Computed values

| crystal | space group | case | functional | remark | result |
|---|---|---|---|---|---|
| C | Fd-3m, cubic | Frank partial bounding an intrinsic stacking fault, Burgers vector 1/3⟨111⟩, line along ⟨110⟩, fault plane (111), core structure: 5/7 ring, with every atom fourfold, dipole array with cores 11 Å apart | r2SCAN meta-GGA | not checked against measurements | core energy (core radius b) 2.808 eV/Å; line energy (core, elastic and stacking fault parts) 3.874 eV/Å; prelogarithmic elastic factor 1.253 eV/Å; excess volume per unit length 1.9 Å³/Å |
| AlN | P6_3mc, hexagonal | threading edge dislocation (TED), 1/3⟨11-20⟩ dislocation on (1-100), line parallel to [0001], energetically preferred core among those found, dipole separation 16 Å | r2SCAN meta-GGA | not checked against measurements; depends a little on where the elastic correction puts the line | core energy (core radius b, mean of two unlike cores) 1.181 eV/Å |
| GaSb | F-43m, cubic | 30° Shockley partial dislocation, Burgers vector 1/6⟨112⟩, line along ⟨110⟩, glide plane (111), core structure: Ga core: glide set, with its core atoms paired along the line; Sb core: glide set, unreconstructed, dipole array with cores 21 Å apart | r2SCAN meta-GGA | not checked against measurements; the cell has little or no gap, so it may not be converged | core energy (core radius b, mean of the Ga and Sb cores) 0.136 eV/Å; line energy (core, elastic and stacking fault parts, mean of the Ga and Sb cores) 0.364 eV/Å |
| AlP | F-43m, cubic | 90° Shockley partial dislocation, Burgers vector 1/6⟨112⟩, line along ⟨110⟩, glide plane (111), core structure: glide set, with the single-period reconstruction, dipole array with cores 19 Å apart | r2SCAN meta-GGA | not checked against measurements; the cell has little or no gap, so it may not be converged | core energy (core radius b, mean of the Al and P cores) 0.365 eV/Å; line energy (core, elastic and stacking fault parts, mean of the Al and P cores) 0.734 eV/Å |
| GaAs | F-43m | Frank partial of vacancy type, Burgers vector 1/3⟨111⟩, line along ⟨110⟩, fault plane (111), core structure: 5/7 ring, with every atom fourfold, dipole array with cores 17 Å apart | r2SCAN meta-GGA | not checked against measurements; the cell has little or no gap, so it may not be converged | core energy (core radius b, mean of the As and Ga cores) 0.841 eV/Å; line energy (core, elastic and stacking fault parts, mean of the As and Ga cores) 1.097 eV/Å |
| Ta | Im-3m, cubic | edge dislocation with b ∥ ⟨100⟩, slip vector ⟨100⟩ on (011), line sense along ⟨011⟩, dipole configuration with 23 Å between the two cores | DFT (PBEsol) | not checked against measurements | core energy (core radius b) 0.635 eV/Å; line energy (core and elastic parts) 1.537 eV/Å; prelogarithmic elastic factor 0.551 eV/Å; excess volume per unit length 2.4 Å³/Å |
| BP | F-43m, cubic | 30° Shockley partial dislocation, Burgers vector 1/6⟨112⟩, line along ⟨110⟩, glide plane (111), core structure: glide set, with its core atoms paired along the line, dipole array with cores 15 Å apart | r2SCAN meta-GGA | not checked against measurements | core energy (core radius b, mean of the B and P cores) 0.246 eV/Å; line energy (core, elastic and stacking fault parts, mean of the B and P cores) 0.796 eV/Å; prelogarithmic elastic factor 0.300 eV/Å; excess volume per unit length (mean of the B and P cores) 1.4 Å³/Å |
| AlSb | F-43m, cubic | 30° Shockley partial dislocation, Burgers vector 1/6⟨112⟩, line along ⟨110⟩, glide plane (111), core structure: glide set, with its core atoms paired along the line, dipole array with cores 21 Å apart | r2SCAN meta-GGA | not checked against measurements | core energy (core radius b, mean of the Al and Sb cores) 0.116 eV/Å; line energy (core, elastic and stacking fault parts, mean of the Al and Sb cores) 0.322 eV/Å; prelogarithmic elastic factor 0.107 eV/Å; excess volume per unit length (mean of the Al and Sb cores) 1.4 Å³/Å |
| ZnTe | F-43m, cubic | pure-edge Lomer dislocation with b = a/2⟨110⟩, b = 1/2⟨110⟩, ξ ∥ ⟨110⟩, (001) glide plane, most favourable core geometry identified, periodic array of dipoles with cores spaced 21 Å | r2SCAN meta-GGA | not checked against measurements; depends a little on where the elastic correction puts the line; the crystal between the cell's cores is strongly sheared | core energy (core radius b, mean of the Te and Zn cores) 0.338 eV/Å |
| SiC | P63mc | threading edge (a-type) dislocation, 4H polytype, Burgers vector 1/3⟨11-20⟩, line along [0001], glide plane (1-100), lowest core structure found, dipole array with cores 11 Å apart | r2SCAN meta-GGA | not checked against measurements; depends a little on where the elastic correction puts the line | core energy (core radius b, mean of two unlike cores) 1.015 eV/Å |
| Al | Fm-3m, cubic | pure-edge Lomer dislocation with b = a/2⟨110⟩, Burgers vector 1/2⟨110⟩, line along ⟨110⟩, glide plane (001), core structure: compact, dipole array with cores 42 Å apart | DFT (PBEsol) | not checked against measurements; the shear moduli aren't converged | core energy (core radius b) 0.271 eV/Å; prelogarithmic elastic factor 0.199 eV/Å |
| ZnSe | F-43m, cubic | undissociated screw dislocation, b = 1/2⟨110⟩, ξ ∥ ⟨110⟩, most favourable core geometry identified, periodic array of dipoles with cores spaced 20 Å | r2SCAN meta-GGA | not checked against measurements | core energy (core radius b) 0.307 eV/Å; line energy (core and elastic parts) 0.555 eV/Å; prelogarithmic elastic factor 0.221 eV/Å; excess volume per unit length 2.1 Å³/Å |